Simulation summary

1. missing O atom with 2 H atoms added, near the boundary of amorphous Al$_{2}$O$_{3}$ on amorphous InGaZnO$_{4}$, in the amorphous InGaZnO$_{4}$, 6.6 Å away from interface 2: r²SCAN (remark: one site in one model; a lower structure may be missing; the passivant doesn't stay bonded at the defect; a nearby site is lower; a lower state of another sort isn't counted; an unsure charge correction; not checked against measurements) passivation energy with respect to molecular H$_{2}$ for E$_{F}$ at midgap of amorphous InGaZnO$_{4}$ (exothermic < 0) -2.77 eV
2. W_In + H near the interface of amorphous HfO$_{2}$ on amorphous In$_{3}$GaZn$_{2}$O$_{8}$, in the amorphous In$_{3}$GaZn$_{2}$O$_{8}$, 1.3 Å away from interface 1: HSE (remark: one site in one model; includes a wider rearrangement of the stack; its depth differs with its charge; not checked against measurements) passivation energy with respect to molecular H$_{2}$ for E$_{F}$ at midgap of amorphous In$_{3}$GaZn$_{2}$O$_{8}$ (exothermic < 0) -1.66 eV
3. dangling bond on oxygen bridging two hafnium atoms, with hydrogen introduced, near the interface of an amorphous HfO$_{2}$ film on a single layer of WS$_{2}$, in the amorphous HfO$_{2}$, 1.2 Å away from interface 1: HSE06+D3(BJ) (remark: one site in one model; a lower structure may be missing; not checked against measurements) passivation reaction energy (negative if exothermic) exchanging atoms with H2 molecules (Fermi level at mid-gap of monolayer WS2) -1.84 eV
4. Sn_In + H near the interface of amorphous HfO$_{2}$ on amorphous In$_{2}$O$_{3}$, in the amorphous In$_{2}$O$_{3}$, 6.6 Å away from interface 1: HISS (remark: one site in one model; not checked against measurements) passivation energy with respect to molecular H$_{2}$ for E$_{F}$ at midgap of amorphous In$_{2}$O$_{3}$ (exothermic < 0) -2.96 eV
5. Al-for-Ga substitution with extra H near the interface of a-SiO$_{2}$ capping a-InGaZnO$_{4}$ (model 2), in the amorphous InGaZnO$_{4}$, 2.3 Å away from interface 1: HISS (remark: one site in one model; not checked against measurements) passivation energy with respect to molecular H$_{2}$ for E$_{F}$ at midgap of amorphous InGaZnO$_{4}$ (exothermic < 0) -1.89 eV
6. missing O atom with 2 H atoms added, near the boundary of amorphous Al$_{2}$O$_{3}$ on amorphous InGaZn$_{4}$O$_{7}$, in the amorphous InGaZn$_{4}$O$_{7}$, 1.0 Å away from interface 1: r²SCAN (remark: one site in one model; a lower structure may be missing; the passivant doesn't stay bonded at the defect; not checked against measurements) passivation energy with respect to molecular H$_{2}$ for E$_{F}$ at midgap of amorphous InGaZn$_{4}$O$_{7}$ (exothermic < 0) -2.04 eV
7. an O vacancy with added 2 H near the interface of amorphous Al2O3 on bixbyite In2O3(001), 2.4 Å into the bixbyite In2O3 from interface 1: HSE (remark: one site in one model; the passivant doesn't stay bonded at the defect; a nearby site is lower; a lower state of another sort isn't counted; its depth differs with its charge; not checked against measurements) energy change on passivation, with atoms drawn from or returned to molecular H$_{2}$ and the Fermi energy at the bandgap center of bixbyite-phase In$_{2}$O$_{3}$ (negative if energy is released) -2.26 eV
8. a Si dangling bond (backed by two N and one O) with added H near the interface of SiO2 on Si3N4, 0.7 Å into the amorphous Si3N4 from interface 2: HISS (remark: one site in one model; a lower structure may be missing; not checked against measurements) passivation energy with respect to molecular H$_{2}$ for E$_{F}$ at midgap of amorphous Si$_{3}$N$_{4}$ (exothermic < 0) -1.85 eV
9. extra H atom at the dangling bond of a Si atom bound to three C atoms in the vicinity of the SiO$_{2}$/4H-SiC(11-20) interface, 0.8 Å on the 4H-SiC side of interface 1: HSE (remark: one site in one model; a lower structure may be missing; this method missed its lab check) ΔE$_{rxn}$ of passivation by atom exchange with molecular H$_{2}$ (< 0 if exothermic, mid-gap Fermi level in 4H-SiC) -1.60 eV
10. an O dangling bond (backed by two Hf) with added H near the interface of amorphous HfO2 on monolayer WSe2, 1.4 Å into the amorphous HfO2 from interface 2: r2SCAN+rVV10 (remark: one site in one model; a lower structure may be missing; not checked against measurements) passivation reaction energy (negative if exothermic) exchanging atoms with H2 molecules (Fermi level at mid-gap of monolayer WSe2) -0.91 eV
11. an O vacancy with added H near the interface of Al2O3 on GaN(0001), 0.8 Å into the amorphous Al2O3 from interface 1, the Ga face, (0001), of GaN against Al2O3: HISS (remark: one site in one model; a lower structure may be missing; not checked against measurements) reaction energy ΔE of passivation by atom exchange with H$_{2}$ molecules, for a Fermi level in the middle of the GaN band gap (ΔE < 0 if exothermic) -0.78 eV
12. P on Si's site with added H near the interface of HfO2/SiO2 on Si0.75Ge0.25(001) strained to Si, 3.1 Å into the Si0.75Ge0.25 from interface 1, the upper (001) face of Si0.75Ge0.25 against SiO2: HISS (remark: one site in one model; the passivant doesn't stay bonded at the defect; not checked against measurements) reaction energy ΔE of passivation by atom exchange with H$_{2}$ molecules, for a Fermi level in the middle of the Si$_{0.75}$Ge$_{0.25}$ band gap (ΔE < 0 if exothermic) 0.73 eV
13. near-interfacial N-DB (backed by 2 Si, H added) in the Si$_{3}$N$_{4}$/Si(001) stack, located in Si, interface 1 at a distance of 0.7 Å: HISS (remark: one site in one model; a lower structure may be missing; the same calculation in HSE06 missed its lab check) passivation reaction energy referenced to molecular H$_{2}$ (E$_{F}$ at Si mid-gap, negative = exothermic) -1.58 eV
14. an O vacancy with added H near the interface of amorphous Al2O3 on amorphous InGa3Zn2O8, 1.2 Å into the amorphous Al2O3 from interface 1: HSE (remark: one site in one model; a nearby site is lower; a lower state of another sort isn't counted; includes a wider rearrangement of the stack; a lower structure may be missing; the passivant doesn't stay bonded at the defect; its depth differs with its charge; not checked against measurements) passivation energy with respect to molecular H$_{2}$ for E$_{F}$ at midgap of amorphous InGa$_{3}$Zn$_{2}$O$_{8}$ (exothermic < 0) -1.85 eV
15. Ti on In's site with added H near the interface of amorphous Al2O3 on amorphous In3GaZn2O8, 2.3 Å into the amorphous In3GaZn2O8 from interface 1: r²SCAN (remark: one site in one model; not checked against measurements) passivation energy with respect to molecular H$_{2}$ for E$_{F}$ at midgap of amorphous In$_{3}$GaZn$_{2}$O$_{8}$ (exothermic < 0) -1.50 eV
16. dangling bond on oxygen bridging two aluminum atoms, with hydrogen introduced, near the interface of an amorphous Al$_{2}$O$_{3}$ film on a single layer of MoS$_{2}$, in the amorphous Al$_{2}$O$_{3}$, 1.8 Å away from interface 1: HISS (remark: one site in one model; a lower structure may be missing; not checked against measurements) passivation reaction energy (negative if exothermic) exchanging atoms with H2 molecules (Fermi level at mid-gap of monolayer MoS2) -2.24 eV
17. O vacancy with added 2 H near the interface of Al2O3 on Si(001), 0.2 Å into the amorphous Al2O3 from interface 1, the upper (001) face of Si against Al2O3: HSE (remark: one site in one model; not checked against measurements) passivation reaction energy referenced to molecular H$_{2}$ (E$_{F}$ at Si mid-gap, negative = exothermic) -0.30 eV
18. Si dangling bond (backed by two O and one Si) with added H near the interface of SiO2 on Si(111), in the amorphous SiO$_{2}$, 1.4 Å away from interface 1: HISS (remark: one site in one model; a lower structure may be missing; the same calculation in HSE06 missed its lab check) passivation reaction energy referenced to molecular H$_{2}$ (E$_{F}$ at Si mid-gap, negative = exothermic) -1.53 eV
19. oxygen-vacancy–hydrogen complex near the interface of an amorphous HfO$_{2}$ film on amorphous InGaZn$_{4}$O$_{7}$, in the amorphous HfO$_{2}$, 0.2 Å away from interface 1: r²SCAN (remark: one site in one model; the defect moves or rebonds away from this site; a lower structure may be missing; the passivant doesn't stay bonded at the defect; includes a wider rearrangement of the stack; not checked against measurements) passivation energy with respect to molecular H$_{2}$ for E$_{F}$ at midgap of amorphous InGaZn$_{4}$O$_{7}$ (exothermic < 0) -1.11 eV
20. an O vacancy with added 2 H near the interface of amorphous Al2O3 on amorphous SiO2, 2.1 Å into the amorphous Al2O3 from interface 1: r²SCAN (remark: one site in one model; an unsure charge correction; a lower structure may be missing; not checked against measurements) passivation energy with respect to molecular H$_{2}$ for E$_{F}$ at midgap of amorphous Al$_{2}$O$_{3}$ (exothermic < 0) 0.19 eV
21. a Si dangling bond (backed by two Si and one O) with added H near the interface of HfO2 on Si(001), 0.6 Å into the Si from interface 2, the lower (001) face of Si against HfO2: r²SCAN (remark: one site in one model; a lower structure may be missing; the same calculation in HSE06 missed its lab check) passivation reaction energy referenced to molecular H$_{2}$ (E$_{F}$ at Si mid-gap, negative = exothermic) -1.27 eV
22. N dangling bond (backed by three Ga) with added H near the interface of SiO2 on GaN(1-100), 0.9 Å deep in GaN, measured from interface 2: r²SCAN (remark: one site in one model; a lower structure may be missing; not checked against measurements) reaction energy ΔE of passivation by atom exchange with H$_{2}$ molecules, for a Fermi level in the middle of the GaN band gap (ΔE < 0 if exothermic) -2.36 eV
23. an O vacancy with added H near the interface of orthorhombic Hf0.5Zr0.5O2(100) on amorphous SiO2, 0.3 Å into the orthorhombic Hf0.5Zr0.5O2 from interface 1: HISS (remark: one site in one model; the passivant doesn't stay bonded at the defect; includes a wider rearrangement of the stack; its depth differs with its charge; not checked against measurements) passivation reaction energy (negative if exothermic) exchanging atoms with H2 molecules (Fermi level at mid-gap of orthorhombic Hf0.5Zr0.5O2) -1.17 eV
24. Si(001)/Si$_{4}$O$_{5}$N$_{2}$ interface, Si dangling bond (backed by three Si, a model of the Pb1 centre) with added H near the interface, located in Si, interface 2 at a distance of 1.1 Å: r²SCAN (remark: one site in one model; a lower structure may be missing; the same calculation in HSE06 missed its lab check) passivation reaction energy referenced to molecular H$_{2}$ (E$_{F}$ at Si mid-gap, negative = exothermic) -1.01 eV
25. oxygen-vacancy–hydrogen complex near the interface of an amorphous HfO$_{2}$ film on amorphous InGa$_{3}$Zn$_{2}$O$_{8}$, in the amorphous InGa$_{3}$Zn$_{2}$O$_{8}$, 0.7 Å away from interface 1: r²SCAN (remark: one site in one model; a nearby site is lower; a lower state of another sort isn't counted; a lower structure may be missing; the passivant doesn't stay bonded at the defect; its depth differs with its charge; not checked against measurements) passivation energy with respect to molecular H$_{2}$ for E$_{F}$ at midgap of amorphous InGa$_{3}$Zn$_{2}$O$_{8}$ (exothermic < 0) -1.84 eV